First-principles data

DFT-r2SCAN run on aluminium (space group R-3m, #166) finished: per-atom electron population of the occupied Al(3p) states = 2.0, barycentre of the filled part of the Al 3p band referenced to the Fermi energy = -4.52 eV